Simulation summary

| formula | symmetry | method | remark | formation energy referenced to the P-1 phases of Na4MoN2O2 and Na4MoN2S2 [meV atom⁻¹] |
|---|---|---|---|---|
| Na4MoN2SO | No. 1 | GAM | doubtful: it includes the strain energy of another functional's geometry | 7.089 |